a free-standing (201) film of 8 cation layers cut from antipolar orthorhombic (Pbca) HfO2, indexed on a 10.0 × 5.2 × 5.0 Å cell, with 3 H2O taken up on each face per 74 Å² cell by r²SCAN+rVV10 (remark: not checked against measurements; sensitive to the arrangement of H) → deviation of the cation interplanar spacing d_1,2 from its bulk value (planes indexed from the higher-vacuum-level surface) -6.3 %, deviation of the cation interplanar spacing d_2,3 from its bulk value (planes indexed from the higher-vacuum-level surface) 3.4 %, deviation of the cation interplanar spacing d_3,4 from its bulk value (planes indexed from the higher-vacuum-level surface) -1.1 %, deviation of the cation interplanar spacing d_4,5 from its bulk value (planes indexed from the higher-vacuum-level surface) 0.8 %, deviation of the cation interplanar spacing d_5,6 from its bulk value (planes indexed from the higher-vacuum-level surface) -1.0 %, deviation of the cation interplanar spacing d_6,7 from its bulk value (planes indexed from the higher-vacuum-level surface) 3.2 %
am-Ga2O3, O atom (bonded to 3 Ga; 3.74 Å from the defect) at an O vacancy with one H 3.0 Å away (charge -1; as H on metal; the missing O was bonded to 3 Ga; the metals nearest to the vacant site are Ga at 1.5 Å, Ga at 1.8 Å, Ga at 2.3 Å, Ga at 3.2 Å and Ga at 3.5 Å) by LAK on r²SCAN geometries (remark: such values missed their lab check; a learned potential made the glass; metals trap two of the electrons) → ¹⁷O C_Q 4.86 MHz
amorphous oxide with a metal composition of In:Ga:Zn = 1:4:1, O atom (bonded to 1 In, 1 Ga and 2 Zn; 3.13 Å from the defect) at an O vacancy (charge +2; the missing O was bonded to 1 In, 1 Ga and 1 Zn; nearest metals Ga at 2.0 Å, Zn at 2.3 Å, In at 2.8 Å, Ga at 3.1 Å and Zn at 3.1 Å) by HSE06 on r²SCAN geometries (remark: such values missed their lab check; a learned potential made the glass; includes a lasting rearrangement of the glass) → ¹⁷O C_Q 1.01 MHz
Hf-site Si in amorphous Hf41Si11N48, averaged over sites by PBEsol on r²SCAN geometries (remark: not checked against measurements; a learned potential made the glass; some hops don't start from their lowest state; only 2 sites gave a value; sites were chosen for an easy hop of the host's atom) → Eb(solute–V_Hf), neighbouring pair, positive for attraction 0.11 eV, vacancy-mechanism activation energy referenced to Hf self-diffusion, ΔEm − Eb with Eb positive for attraction -1.01 eV
cassiterite (SnO2), nitrogen–nitrogen defect pair (N(O)–N(O)), charge +1, spin 1/2, about C1 symmetry, nucleus: Sn with 5 O at 2.03 to 2.08 Å and 1 N at 2.13 Å, 2.13 Å from the atom with the most spin by PBEsol on HSE06 geometries (remark: this charge is never the stable one) → Voronoi spin population of the atom -0.003 electrons
reactant-side complex in the gas-phase protolytic ligand exchange IrCl3 + (CH3)2NNH2 → Ir(CH3N(CH3)NH)Cl2 + HCl, triplet spin state by PBE0-D3(BJ)//ωB97X-D3(BJ) (remark: not checked against measurements; strong spin-orbit coupling is left out) → ΔH(298 K) relative to separated reactants -177.3 kJ/mol
aqueous conversion of [Ce(C3H2O4)(OH)(H2O)4]⁺ (distorted pentagonal bipyramidal, singlet, ligand bound by 2 carboxyl O) to [Ce(C3H3O4)(OH)2(H2O)5]⁺ (dodecahedral, singlet, ligand bound by 1 carboxyl O, protonated at carboxyl O), balanced by liquid water; ligand, in any protonation state: malonate by PBE0-D3(BJ)/SMD//B3LYP-D4 with no outer waters (remark: not checked against measurements) → ΔG⦵ at 25 °C 28.2 kJ/mol
Pb2ZrTiO6 (space group No. 160), cobalt interstitial defect (Co(i)) by r2SCAN (remark: a lower state may be missing) → unpaired electron number in the q = +7 state 4, unpaired electron number in the q = +5 state 2, unpaired electron number in the q = +3 state 2, unpaired electron number in the q = +2 state 1, unpaired electron number in the q = 0 state 1, unpaired electron number in the q = -1 state 0.0